Computed values

formula	space group	case	method	frequency of the lowest Γ-point optical mode (negative values denote imaginary frequencies) [cm^-1]
GaAl2As3	P3m1	+2.4% (0001) biaxial strain, out-of-plane dimension fixed	GFN1-xTB (tight binding)	46.60